Calculated properties

Crystal  Symmetry  Functional  Shear modulus [GPa]  Young's modulus [GPa]
Ti3Ni4Zn  R-3m  r²SCAN  55  148
CdCu$_{2}$S$_{3}$SeSi  #8  r²SCAN  30  79
PbCo15(CO3)16  R-3  r²SCAN+U  55  143
Nb-Mo-Ni compound NbMoNi$_{6}$  #25  r²SCAN  91  243
TaBSe  R-3m  r²SCAN+D4  48  118
SrNi3B  P6/mmm  r²SCAN  27  69
Ti$_{3}$InN (titanium indium nitride)  #221  r²SCAN+rVV10  66  174
Ga2SnBr6  R3  r²SCAN+rVV10  4  11
wurtzite-derived MoN$_{4}$Zn$_{3}$  -  r²SCAN  64  170
Li2MoBr6  R-3  r²SCAN+rVV10  11  27
LiCaSb (lithium calcium antimonide)  #216  r²SCAN+rVV10  29  69
Ti$_{3}$VN$_{4}$ (titanium vanadium nitride)  #221  r²SCAN  202  492
Mg-Os-Cu compound Mg$_{2}$OsCu$_{3}$  #166  r²SCAN  50  132
Co-Ni compound Co$_{4}$Ni$_{3}$  #166  r²SCAN  104  271
CuC6O4N6H4  C2/m  r²SCAN+rVV10  9  23
LiMoS$_{2}$ (lithium molybdenum sulfide)  #2  r²SCAN+rVV10  60  147
Gd-Rh-In compound GdRhIn$_{2}$  #63  r²SCAN  31  84
Pt-Ni-Sn compound Pt$_{2}$NiSn  #139  r²SCAN  59  163
LaCu3Si2  P6/mmm  r²SCAN  59  150
tetragonal TmNi₂Ge₂  I4/mmm  r²SCAN  52  139
Sc4GeS2  Cmcm  r²SCAN  52  133
ScRuP (scandium ruthenium phosphide)  #189  r²SCAN  110  276
LiLa$_{3}$Ge$_{3}$ (lithium lanthanum germanide)  #12  r²SCAN  39  96
AgZn$_{2}$InTe$_{4}$ (silver zinc indium telluride)  #82  r²SCAN+rVV10  19  50